{"compound": "WNiB2", "space_group": "No. 62", "method": "r²SCAN", "energy of formation [eV/atom]": -0.34}
{"compound": "ScAlO3", "space_group": "No. 148", "method": "r²SCAN", "energy of formation [eV/atom]": -3.53}
{"compound": "Na2AgP", "space_group": "No. 63", "method": "r²SCAN", "energy of formation [eV/atom]": -0.43}
{"compound": "Hf2Ta2C3", "space_group": "R-3m", "method": "r²SCAN", "energy of formation [eV/atom]": -0.92}